When a F interstitial defect in Zr [#194] (in equilibrium with HF and H2 at 1 bar each, compound phases excluded) is calculated with r2SCAN meta-GGA (remark: not checked against measurements; beyond the dilute limit, so only a formal value), the log10 of the fluorine solubility (atoms per host atom) at 100 °C is 15.4, the log10 of the fluorine solubility (atoms per host atom) at 400 °C is 6.6 and the log10 of the fluorine solubility (atoms per host atom) at 800 °C is 2.6. We ran RPBE on Co on the Sc site at the coincidence interface between Al3Sc(111) and N-terminated TaN(0001) in the WC structure (one impurity atom per 0.87 nm², near-coincidence match of 1:4 surface cells, in-plane rotation 0°, misfit accommodated by straining TaN -1.6% and -1.6%) (remark: not checked against measurements; an idealized interface, with no sites tried inside the TaN; the solute relaxes over 1 Å off that site) and found that its solute binding energy at the most stable site relative to a substitutional site in bulk Al3Sc, negative if bound is -0.90 eV. We ran r²SCAN+rVV10 on a single iridium adatom at an A-type step, with its square microfacet, on Au(111) (remark: the adatom is metastable, as it's lower once it enters or rearranges the surface) and found that its adatom energy at the step bottom relative to the terrace is -1.347 eV. When a Ge-for-Al substitution adjacent to a Zr-for-Al substitution in corundum (Al2O3) (charge +1, spin 1/2, about C3 symmetry, nucleus: Al with 6 O at 1.82 to 2.06 Å, 2.92 Å from the atom with the most spin, mean of 3 alike) is calculated with DD-PBE0 on HSE06 geometries (remark: this charge is never the stable one; the isotropic part lacks core polarization), the isotropic component of the aluminum-27 hyperfine interaction is -4.29 MHz and the ²⁷Al anisotropic hyperfine constant b (A∥ = a + 2b) is 0.49 MHz. We ran harmonic transition-state theory on RPBE//rev-vdW-DF2 on SiBrCl3* → SiCl3* + Br* on Si-terminated ZrSi2(021) (c < a < b) (remark: DFT didn't follow the whole path) and found that its 300 °C reverse rate constant per site at unit coverages, log10(k/s⁻¹) is -4.0 and its log10 of the reaction probability per gas-surface collision at 300 °C is -12.2. When gaseous IrH2Cl2 (name: dichlorodihydridoiridium) is calculated with binary-encounter-Bethe (BEB) theory on G0W0 levels//ωB97X-D3(BJ) (remark: not checked against measurements), the total electron-impact ionization cross section Q_ion(10 eV) is 0.0619 Å², the total electron-impact ionization cross section Q_ion(12 eV) is 0.509 Å², the total electron-impact ionization cross section Q_ion(15 eV) is 2.34 Å², the total electron-impact ionization cross section Q_ion(20 eV) is 5.87 Å², the total electron-impact ionization cross section Q_ion(30 eV) is 10.3 Å² and the total electron-impact ionization cross section Q_ion(50 eV) is 13.6 Å². We ran rev-vdW-DF2 on Ta(CH3)3Cl2 on Al-terminated Al3Ta(110) with a preadsorbed CH3CH(CH2)CH3 density of 3.6 × 10¹⁴ cm⁻² (1.4 nm² surface supercell) and found that its intra-adsorbate Ta–C bond length is 2.15 angstrom and its maximum Ta–Cl bond distance in the adsorbate is 2.33 angstrom. When a vacant O site with H and F introduced, near the interface of amorphous HfO2 on amorphous SiO2 (z = 1.2 Å into amorphous HfO2, with z = 0 at interface 1) is calculated with TASK (remark: one site in one model; a metastable level in HSE06; the same calculation in HSE06 missed its lab check), the E(+2/+1) − E_V, with E_V of amorphous HfO2 is 4.17 eV and the E(+1/0) − E_V, with E_V of amorphous HfO2 is 1.22 eV. We ran RPBE//rev-vdW-DF2 on CoH(PF3)4* dissociation to Co(PF3)4* and H* on the Co/Si-terminated CoSi(100) surface at a preadsorbed Cl coverage of 6.4 nm⁻² (1.56 nm² surface supercell) (remark: the reactant is unbound in this method, so this means little) and found that its forward barrier E_a,fwd, referenced to the adsorbed reactant is 2.18 eV. When a Ti atom (bonded to 3 N at 2.04 to 2.10 Å and 2 O at 2.12 to 2.19 Å; 3.8 Å from the defect's centre; in the electrode's outer plane that the polarization points towards) at Cl on O's site (1.6 Å into the orthorhombic Hf0.5Zr0.5O2 from the electrode's outer plane that the polarization points towards) in a stack of TiN(111)/o-Hf0.5Zr0.5O2/TiN(111) capacitor is calculated with r²SCAN ΔSCF (remark: atoms' shifts narrowly missed their lab check; one small model of the interface; includes a wider rearrangement of the stack; atoms move off their sites; the stack's own moments are left out), the Ti 2p3/2 core-electron binding energy (CEBE) from the Fermi level, with one-line calibration to experiment is 454.83 eV and the ΔE_B(Ti 2p) relative to the electrode-interior average without the defect is -0.29 eV. When P migration by the interstitial mechanism in CoAl [Pm-3m] (under 1 bar of P2, as if the solution stayed dilute and no compound formed) is calculated with RPBE + harmonic transition-state theory on rescaled r²SCAN geometries and vibrations (remark: not checked against measurements; run without spin, though r2SCAN would give the crystal moments; the small cell strains the interstitial, raising its energy; the small cell strains the saddle, raising its energy), the log10 permeability in atoms/(m·s) at 100 °C is -47.6, the log10 permeability in atoms/(m·s) at 400 °C is -18.6 and the log10 permeability in atoms/(m·s) at 800 °C is -5.2. When the reaction HfBr3* + F* + SiBr4(g) → HfBr4* + SiFBr3(g) at a top Hf atom (originally bonded to 6 F; already out on the surface, 6.3 Å from its lattice site) on F-terminated m-HfO2(-111) (18.3 F nm⁻²) (1.31 nm² supercell with the surface rebuilt) is calculated with r²SCAN+rVV10 (remark: not checked against measurements; a state may be metastable; the surface has many rebuilt forms, and lower ones may exist; the surface is metastable, as it has a lower form), the reaction energy of the ligand uptake step is 0.01 eV. We ran LAK on r²SCAN geometries on an In atom (bonded to 6 O; 2.56 Å from the defect) at interstitial H (charge +1; as a hydroxyl; nearest metals Zn at 2.2 Å, In at 2.4 Å, In at 2.6 Å, Ga at 2.6 Å and In at 2.9 Å) in amorphous mixed oxide of indium, gallium and zinc in the atomic proportions 3:1:1 (remark: such values missed their lab check, which had only other elements; a learned potential made the glass; the sign means little, as η is near 1) and found that its ¹¹⁵In quadrupole coupling C_Q (eQV_zz/h) is 196 MHz. We ran HISS + one-dimensional multiphonon theory with HSE06 coupling on a Ga-for-Si substitution adjacent to a Si vacancy in 4H-SiC [#186] (at the h site of Si and the k site of Si, spin moment 3 μB in charge state -2 and 2 μB in charge state -3) (remark: the spin is unsure; the pair isn't bound at some charges; from an extrapolated curve; such values missed their lab check badly, and real capture can be far faster) and found that its direct nonradiative multiphonon electron capture cross section at T = 300 K, initial charge state -2 is 3.9e-21 cm². When a near-interface oxygen interstitial in a-HfO2/ML-MoS2 (0.0 Å into the monolayer MoS2 from interface 2, bonded to 1 Hf + 1 S at charge 0, bonded to 1 Hf + 1 S at charge -2) is calculated with HSE06+D3(BJ) (remark: one site in one model; includes a wider rearrangement of the stack; not converged with the cell's size; this method missed its lab check), the (0/-2) charge transition level above the VBM of monolayer MoS2 is 1.99 eV, the (0/-2) transition level below the conduction band minimum of monolayer MoS2 is 0.13 eV, the E(0/-2) − E_V, with E_V of amorphous HfO2 is 2.90 eV and the (0/-2) charge transition level below the CBM of amorphous HfO2 is 2.65 eV. We ran HSE06 on r²SCAN geometries on AlSb (F-43m) with Ge on 3.12% of the Al sites (5.4×10²⁰ cm⁻³) (periodic array of neutral dopants, at the undoped r2SCAN+rVV10 lattice, no spin-orbit coupling) (remark: not checked against measurements) and found that its magnetic moment per dopant atom is 1 μB, its magnetisation projected onto the Ge atom is 0.13 μB and its magnetic moment on the atoms neighboring Ge is 0.35 μB. We ran PBEsol on r²SCAN geometries on Pd migration by the vacancy mechanism in TiSi2 [Cmcm] (on Ti's site, paired with a vacancy of Ti, axes a < c < b, rich limits set by the pure elements or spontaneous vacancies, ignoring other compounds) (remark: the same calculation in r2SCAN missed its lab check; diffusion in real samples may be far faster) and found that its E_a for diffusion, equilibrium c_v, Ti-rich is 6.68 eV and its E_a for diffusion, equilibrium c_v, Si-rich is 4.66 eV. We ran HSE06 hybrid DFT on a C interstitial defect in InSb-I (chemical potentials referenced to the elemental phases) (remark: an unsure finite-size correction; a lower state may be missing; not checked against measurements) and found that its energy of defect formation with the Fermi level at the gap centre is 4.95 eV, its lowest-formation-energy charge state at midgap is 1 e, its E_f(q = +1, E_F = E_VBM) is 4.77 eV and its E_f(q = 0, E_F = E_VBM) is 5.13 eV. When an O atom (bonded to 1 In and 2 Ga; 2.71 Å from the defect) at an O vacancy with one H 4.3 Å away (charge -1; as H on metal; the missing O was bonded to 1 In and 2 Ga; the metals nearest to the vacant site are Ga at 1.6 Å, Ga at 1.7 Å, In at 1.8 Å, Ga at 2.7 Å and Ga at 4.2 Å) in indium gallium oxide (amorphous, 1 In per 1 Ga) is calculated with HSE06 on r²SCAN geometries (remark: such values missed their lab check; a learned potential made the glass; metals trap two of the electrons, and in HSE06 such forms are almost never as stable as charge +1), the NQCC C_Q for ¹⁷O is 6.35 MHz. When ZrO2 (Pca2₁) doped with Ce at 12.5% of the cation sublattice ((111) epitaxial film, biaxial strain of +2%, alloy modelled by one Zr28Ce4O64 SQS, spatially uniform switching via a tetragonal structure) is calculated with r2SCAN meta-GGA (remark: the same calculation in r2SCAN+rVV10 missed its lab check; probably an upper bound; real films switch at far lower fields), the intrinsic coercive field from the maximum slope of the switching path, forward is 4.6 MV/cm and the intrinsic coercive field from the maximum slope of the switching path, backward is 4.3 MV/cm. When an Al-for-Si substitution adjacent to a K interstitial defect in quartz (SiO2) [#154] (charge 0, C1 symmetry, atom: the defect's Al, with 4 O as neighbours) is calculated with PBEsol at r²SCAN's lattice, the highest single-atom vibrational wavenumber with all other atoms frozen is 628 cm⁻¹. When the Ia-3 phase of In2O3 with tantalum incorporated at 1.56% of its indium sites (4.8×10²⁰ dopants per cm³) (ordered array of neutral impurities, 6 nearest-neighbor O, pure host's r2SCAN lattice, local symmetry 2, spin-orbit coupling neglected) is calculated with r2SCAN meta-GGA (remark: the same calculation in HSE06 missed its lab check; another form is close in energy, and other methods may prefer it), the calculated bandgap shift upon doping, measured between the host-like band edges is 0.021 eV. When a V_O–F complex near the Al2O3/cation-terminated In0.5Ga0.5As(001) interface (0.1 Å deep in In0.5Ga0.5As, from interface 1 at its cation-terminated top (001) face bordering Al2O3) is calculated with HSE06 hybrid DFT (remark: one site in one model), the spin-only total magnetic moment of the supercell, charge state 0 is 1 μB, the d_min of the F atom (bond to Al, q = 0) is 1.734 angstrom, the IAO charge on the fluorine atom (q = 0) is -0.50 e and the Hirshfeld spin moment of the In atom carrying the most spin, charge state 0 is 0.37 μB. When solid Os(C20H28) (C20H28 has SMILES CC(C)(C)C([c-]1cccc1)C([c-]1cccc1)C(C)(C)C) (molecular crystal, space group Pbca, 8 formula units per primitive cell, hypothetical packing copied from the Ru analogue) is calculated with rev-vdW-DF2, the density ρ is 1.887 g cm⁻³, the minimum cell length is 8.601 angstrom, the intermediate lattice parameter is 15.273 angstrom and the largest lattice constant is 24.585 angstrom.